DFT results

Formula & Symmetry & Theory & Result \\
\hline
InPS & Pnma & HSE & calculated smallest direct band-gap energy E$_{g}$,dir 1.39 eV \\
PON & Ima2 & r2SCAN, static, by perturbation theory & static SHG d$_{max}$ (parallel polarizations) 2.91 pm/V; static Kurtz–Perry effective NLO coefficient d$_{KP}$ 2.16 pm/V \\
triclinic Ca$_{2}$Pb$_{2}$ZrTi$_{3}$O$_{12}$(110) & No. 1 & r²SCAN & γ$_{surf}$ 0.99 J/m² \\
ThSi2-type BaGe$_{2}$ & - & r²SCAN & modulus of rigidity 22 GPa; E 58 GPa \\